Ga vacancy with added H near the interface of amorphous SiO2 on β-Ga2O3(-201), 2.5 Å from interface 1 on the β-Ga₂O₃ side by TASK (remark: one site in one model; shallow levels aren't counted; includes a wider rearrangement of the stack) -> thermodynamically stable charge state with Fermi level at the valence band edge of β-Ga₂O₃ 2 e, equilibrium charge state for EF at EC of β-Ga₂O₃ -2 e